We ran r²SCAN+rVV10 on hexagonal Rh2 Sn1 Te2 [P6₃/mmc] and found that its formation energy per atom is -0.42 eV/atom. We ran HSE06 hybrid DFT on tetragonal Cr1 Mn1 Rb1 Se2 [I4̄m2] and found that its theoretical minimum direct band gap is 1.11 eV. When monoclinic Cs2 Hf4 O9 [C2/m] is calculated with r²SCANh, the theoretical E_gap is 5.37 eV. When NaMnO4 [I41/a] is calculated with GGA-PBE, the theoretical minimum direct band gap is 1.71 eV. We ran r2SCAN meta-GGA on monoclinic Ta2 Te3 [C2/m] and found that its total magnetic moment per atom is 0.00 μ_B/atom. We ran GW (G₀W₀@r²SCAN) on rhombohedral Ac1 Mg2 Rb1 S4 [R3̄m] and found that its theoretical E_gap is 4.60 eV. We ran r2SCAN meta-GGA on monoclinic Li2 Mg5 Ni3 O10 [C2/m] (remark: the magnetic order is undecided) and found that its highest magnetic moment on any atom is 1.59 μB, its μ_0M_s is 0.26 T, its modulus of the electron spin polarization P(EF) is 100 % and its energy of the lowest non-ferromagnetic order relative to the ferromagnetic state is -0.3 meV per magnetic atom. When Ti2B2C [R-3m] (compare: mixture) is calculated with PBEsol against the same mixture, the PBEsol energy relative to the mixture of competing phases is 1 meV atom⁻¹. When CsHg2AlTe4 [I-42d] is calculated with GGA-PBE, the density is 4.91 g/cm3, the decomposition energy ΔEd (compound minus competing phases) is 3 meV atom⁻¹ and the cohesive energy (E_coh) is 2.25 eV/atom. When monoclinic Co3 Li4 O10 P2 [C2] is calculated with r²SCAN+U, the density is 3.40 g/cm3 and the decomposition energy ΔEd (compound minus competing phases) is 105 meV atom⁻¹. We ran GGA-PBE on hexagonal titanium phosphide [P6₃/mmc] and found that its formation energy per atom is -1.22 eV/atom. Experiment gives it a formation enthalpy of -283 kJ/mol (hexagonal, 298 K). We ran r2SCAN meta-GGA on tetragonal K1 La1 O4 [I4̄2d] and found that its formation energy per atom is -1.94 eV/atom. We ran r2SCAN meta-GGA on rhombohedral As1 Ba2 Cl1 [R3̄m] and found that its total magnetic moment per atom is 0.00 μ_B/atom. When triclinic B2 H2 S3 [P1̄] is calculated with r²SCAN+D4, the theoretical minimum direct band gap is 2.74 eV. We ran r²SCAN+rVV10 on rhombohedral Cu3 Na1 Te2 [R3̄m] and found that its volume is 20.2 Å³/atom. When tetragonal Cr1 Se2 Zn1 [I4̄2d] is calculated with r2SCAN meta-GGA, the highest magnetic moment on any atom is 3.51 μB, the μ_0M_s is 0.50 T, the modulus of the electron spin polarization P(EF) is 100 % and the energy of the lowest non-ferromagnetic order relative to the ferromagnetic state is 25 meV per magnetic atom.